1. FePt2Ni(100) surface (I-4m2), 3.7 Å thick: DFT-HSE06 (remark: doubtful) work function 4.8 eV
2. SrPd5Bi2, slab cut parallel to the (001) plane, around 12 Å in thickness, indices relative to the ordered structure's axes, outermost Bi exchanged for Pb: DFT-HSE06 work function 4.1 eV
3. SiTe2 (silicon ditelluride), aluminum-for-silicon substitution in a sheet, substituted fraction x = 1/8: DFT-PBEsol work function 5.0 eV
4. Zr5Ru(110) surface (P4/mmm), 9.2 Å thick: DFT-PBEsol work function 4.0 eV
5. ScAuAg (I4mm), (110) surface, 9.9 Å film: TM work function 4.2 eV
6. Sr3Pd2Sn3(010) surface (C2/m), 7.0 Å thick: HSE12s work function 3.6 eV
7. BaPt2Ga2(100) surface (P4/nmm), 4.4 Å thick: DFT-r2SCAN (remark: doubtful) work function 3.1 eV
8. Y2GeAs, slab cut parallel to the (010) plane, around 11 Å in thickness, indices relative to the ordered structure's axes, outermost Y exchanged for Lu: DFT-HSE06 work function 4.1 eV
9. Sc2ZnN(001) surface (Cmcm), 13.3 Å thick: DFT-HSE06 work function 3.5 eV
10. VW, (100) film, about 8 Å thick, with Ti for the outermost V: DFT-PBEsol work function 4.0 eV
11. Zr5C2N3(110) surface (I4/mmm), 4.6 Å thick: SOGGA work function 2.5 eV
12. ZnTe (zinc telluride) (Pmmn), (001) facet, 8.6 Å thick: BEEF-vdW work function 5.1 eV; vs observed: ZnTe (F-43m): work function 5.43 eV
13. CrPd4Au4(110) surface (I4/mmm), 11.9 Å thick: HSEsol (remark: not the ground state) work function 5.2 eV
14. La2Rh2Ga (Cmce), (110) surface, 10.1 Å film: vdW-DF2 work function 2.7 eV
15. Nb6Cu7(10-11) surface (R-3m), 4.2 Å thick: HISS work function 4.0 eV
16. Zr6N5O(010) surface (C2/m), 9.7 Å thick: DFT-r2SCAN work function 3.5 eV
17. Sc2Pd2Ga(100) surface (Immm), 8.5 Å thick: DFT-r2SCAN work function 4.1 eV
18. TiPo(10-10) surface (P63/mmc), 6.5 Å thick: DFT (LDA) work function 3.9 eV
19. Au6Cu5 (Immm), (001) surface, 5.9 Å film: DFT-r2SCAN (remark: doubtful) work function 5.0 eV
20. Ni5SnAs2, slab cut parallel to the (001) plane, around 11 Å in thickness, indices relative to the ordered structure's axes, outermost As exchanged for Sb: AM05 work function 4.5 eV
21. YTe2, slab cut parallel to the (100) plane, thickness of about 11 Å, with substitution of the outermost Te by S: DFT (LDA) work function 6.0 eV
22. Pd5Ag(110) surface (P4/mmm), 11.7 Å thick: r²SCAN+SOC work function 4.9 eV
23. Sc5NiAg4, (110) film, about 9 Å thick (on the ordered crystal's own axes): DFT-PBEsol work function 3.5 eV
24. Ti3Au4Al(100) surface (I4/mmm), 8.8 Å thick: DFT-r2SCAN (remark: doubtful) work function 4.2 eV
25. LaAg2Zn2, slab cut parallel to the (100) plane, around 8 Å in thickness, indices relative to the ordered structure's axes, outermost Ag exchanged for Hg: DFT-HSE06 work function 3.6 eV
26. Ba4AuAg2(110) surface (C2/m), 13.8 Å thick: DFT-HSE06 work function 2.3 eV
27. BiTeSe4 (P-1), sheet, 1 layer: r²SCAN+D3(BJ) work function 5.8 eV
28. Sc4AgCu2Ga (R-3m), (10-10) surface, 6.7 Å film: vdW-DF2 work function 3.0 eV
29. Sr2AgZn(110) surface (P4/mmm), 5.4 Å thick: DFT-HSE06 work function 2.5 eV
30. Ag2Pd3Sn(010) surface (C2/m), 8.3 Å thick: DFT-PBEsol work function 4.7 eV
31. Ba3O(110) surface (Cmme), 9.0 Å thick: DFT-HSE06 work function 2.1 eV
32. beta-PtO2 (Pnnm), (110) surface, 6.4 Å film: DFT-PBEsol work function 6.7 eV